{"compound": "Ag₂BiCu₄O₈", "space_group": "P2/m, #10", "method": "DFT (r2SCAN)", "bulk modulus K [GPa]": 92}
{"compound": "Al24SnGe4TcO48", "space_group": "C2", "method": "DFT (r2SCAN)", "bulk modulus K [GPa]": 188}
{"compound": "Sr12Ga8Al6O32Te", "space_group": "I-4", "method": "DFT (r2SCAN)", "bulk modulus K [GPa]": 92}
{"compound": "SrIn₂Pb₄", "space_group": "P1̄, #2", "method": "DFT (r2SCAN)", "bulk modulus K [GPa]": 37}
{"compound": "SrLaMnAlO₆", "space_group": "P6₃/mmc, #194", "method": "r2SCAN+rVV10", "bulk modulus K [GPa]": 185}
{"compound": "LiMgB₃C₃", "space_group": "P6₃22, #182", "method": "r2SCAN+rVV10", "bulk modulus K [GPa]": 168}
{"compound": "Ni₄GeSi", "space_group": "P6̄m2, #187", "method": "DFT (r2SCAN)", "bulk modulus K [GPa]": 212}
{"compound": "YTh₅", "space_group": "P3̄m1, #164", "method": "DFT (r2SCAN)", "bulk modulus K [GPa]": 52}
{"compound": "TiTa₆V₁₂WS₃₈", "space_group": "P1, #1", "method": "DFT (r2SCAN)", "bulk modulus K [GPa]": 39}
{"compound": "Cd14TiSe16", "space_group": "Pma2", "method": "r2SCAN+rVV10", "bulk modulus K [GPa]": 44}
{"compound": "LiBa₂HgPSF₂", "space_group": "P222₁, #17", "method": "DFT (r2SCAN)", "bulk modulus K [GPa]": 47}
{"compound": "Cs2K", "space_group": "P42/mnm", "method": "DFT (r2SCAN)", "bulk modulus K [GPa]": 2}